DFT results

We ran PBE on cubic perovskite calcium titanate (8 GPa) and found that its computed smallest valence-to-conduction band gap at the same k-point is 2.408 eV. In the lab, CaTiO3 (orthorhombic perovskite, Pnma) at ambient pressure shows a smallest direct gap of 3.5 eV (Gamma-Gamma, approximate).

When rock-salt SrS in Fm-3m (+1% uniaxial strain along [001]) is calculated with PBEsol+D3(BJ) (remark: without LO-TO splitting), the highest phonon wavenumber at q = 0 (without LO–TO splitting) is 202 cm-1. Measurements on unstrained SrS (NaCl type, Fm-3m) find a zone-centre TO phonon of 194 cm⁻¹.